Q: What does ωB97X-D3(BJ) give for the transition state of the gas-phase silylation Ni(EtCp)2 + SiH4 → Ni(EtCp)(SiH3) + EtCpH (triplet path; EtCpH: 1-ethylcyclopentadiene)?
A: The r_Ni–C (breaking bond) is 2.15 angstrom, the Mayer bond order of the breaking Ni–C bond is 0.94, the r_H–Si (breaking bond) is 2.00 angstrom, the Mayer bond order of the breaking H–Si bond is 0.30, the r_Ni–Si (forming bond) is 2.38 angstrom and the Ni–Si Mayer bond order (forming bond) is 0.62.

Q: What does ωB97X-D3(BJ) give for the transition state of the gas-phase ligand exchange Ni(CH2CHCH2)Cp + SiH(CH3)3 → NiHCp + Si(CH2CHCH2)(CH3)3 (along the triplet reaction coordinate)?
A: The r_Ni–C (breaking bond) is 2.13 angstrom, the Mayer bond order of the breaking Ni–C bond is 1.01, the r_Si–H (breaking bond) is 1.92 angstrom, the Mayer bond order of the breaking Si–H bond is 0.33, the r_Ni–H (forming bond) is 1.57 angstrom and the Ni–H Mayer bond order (forming bond) is 0.61.

Q: What does ωB97X-D3(BJ) give for the transition state of the gas-phase protolysis Ni(CH2CHCH2)Cp + H2O2 → Ni(OOH)Cp + CH3CHCH2 (along the triplet reaction coordinate)?
A: The r_Ni–C (breaking bond) is 2.12 angstrom, the Mayer bond order of the breaking Ni–C bond is 0.83, the r_H–O (breaking bond) is 1.20 angstrom, the Mayer bond order of the breaking H–O bond is 0.45, the r_Ni–O (forming bond) is 2.03 angstrom and the Ni–O Mayer bond order (forming bond) is 0.46.

Q: What does ωB97X-D3(BJ) give for the reactant complex of the gas-phase protolysis NiCp2 + CH3C(O)OH → Ni(CH3C(O)O)Cp + CpH (triplet)?
A: The length of the Ni–C bond that is cleaved in the reaction is 2.19 angstrom, the Mayer bond order (MBO) of the Ni–C bond cleaved during the reaction is 1.92, the length of the H–O bond that is cleaved in the reaction is 0.98 angstrom, the Mayer bond order (MBO) of the H–O bond cleaved during the reaction is 0.91, the Ni–O distance (bond formed in the reaction) is 3.73 angstrom and the Mayer bond order of the Ni–O bond formed in the reaction is 0.00.